Simulation summary

## Mn₄YBaP₄ in P4/mmm, no. 123, Ba_Y×, relative to the pure elements, supercell of 40 atoms
LDA results
remark: doubtful: it includes the strain energy of another functional's geometry
defect formation energy: 1.54 eV